DFT results

Crystal	Space group	Case	Functional	Remark	Isotropic ¹⁷O hyperfine coupling a [MHz]	Axial ¹⁷O hyperfine coupling b (A∥ = a + 2b) [MHz]	Quadrupole coupling eQVzz/h of ¹⁷O [MHz]	Net spin on the atom (in its Voronoi cell) [electrons]
o-hafnia	Pca21, orthorhombic	carbon–zirconium complex (C_O–Zr_Hf), charge -1, spin 1/2, on the O site with 4 Hf at a mean 2.18 Å, about C1 symmetry, nucleus: O with 4 Hf at 2.12 to 2.27 Å, 2.53 Å from the atom with the most spin	PBEsol on HSE06 geometries	this charge is never the stable one; the electron may be partly the host's own	-27.2	-11.2	-1.15	0.074